Crystal & System & Theory & Remark & Polarization reversal barrier [meV per formula unit] & Energy of the switched state referenced to the as-built state, dopants staying on the same sites [meV per formula unit] & c-axis spontaneous polarization, half the polarization change on switching [μC/cm2] \\
\hline
polar o-HfO$_{2}$ with 6.25% of the cations replaced by Sn & (001)-oriented film at -2% epitaxial strain, biaxial, one Hf$_{30}$Sn$_{2}$O$_{64}$ special quasirandom structure, uniform switching in which polar layers become spacers and vice versa & r2SCAN+rVV10 & not checked against measurements & 90.3 & 0.0 & 59.3 \\